Calculated properties

Q: What does r2SCAN meta-GGA give for Sr₃Ga₂O₆ [R-3m]?
A: The net magnetic moment μ is 0.00 μ_B/atom.

Q: What does r2SCAN meta-GGA give for La₂CrO₆ [C2/c]?
A: The net magnetic moment μ is 0.00 μ_B/atom.

Q: What does HSEsol give for Cs10As2S8ICl3 [Cm]?
A: The net magnetic moment μ is 0.00 μ_B/atom.

Q: What does r2SCAN+rVV10 give for Ni3Ti-type HfPd₃?
A: The net magnetic moment μ is 0.00 μ_B/atom.

Q: What does r2SCAN+rVV10 give for MoSi2-type Ti2Zn [I4/mmm]?
A: The net magnetic moment μ is 0.00 μ_B/atom.

Q: What does r2SCAN meta-GGA give for YAgSb₂ [P4/nmm]?
A: The net magnetic moment μ is 0.00 μ_B/atom.

Task: estimate the r2SCAN meta-GGA result for SrLaInO₄ [Pmc2₁].
Answer: net magnetic moment μ 0.00 μ_B/atom

Q: What does r2SCAN meta-GGA give for Ho₂PSe [Pmmn] (remark: 4f moments left out)?
A: The net magnetic moment μ is 0.00 μ_B/atom.

Q: What does r2SCAN meta-GGA give for Ga7Al24WN32 [P1] (remark: the magnetic order is undecided)?
A: The net magnetic moment μ is 0.05 μ_B/atom.

Q: What does r2SCAN+rVV10 give for HgCd2SeS2 [Imm2]?
A: The net magnetic moment μ is 0.00 μ_B/atom.

Task: estimate the r2SCAN meta-GGA result for Sr₆CaHf(BO₃)₆ [R-3].
Answer: net magnetic moment μ 0.00 μ_B/atom

Q: What does r2SCAN meta-GGA give for Pt4Zn3Al [I4/mmm]?
A: The net magnetic moment μ is 0.00 μ_B/atom.

Task: estimate the revTPSS result for YZrN₂ [R-3m].
Answer: net magnetic moment μ 0.00 μ_B/atom

Q: What does r2SCAN+rVV10 give for Cs₂CuNbSe₄ [Fddd]?
A: The net magnetic moment μ is 0.00 μ_B/atom.

Task: estimate the r2SCAN+rVV10 result for Cu₂MgSiS₄ [I-42m].
Answer: net magnetic moment μ 0.00 μ_B/atom

Q: What does r2SCAN meta-GGA give for Mg₁₅Hf₄₈AuN₁₆ [Fmm2]?
A: The net magnetic moment μ is 0.00 μ_B/atom.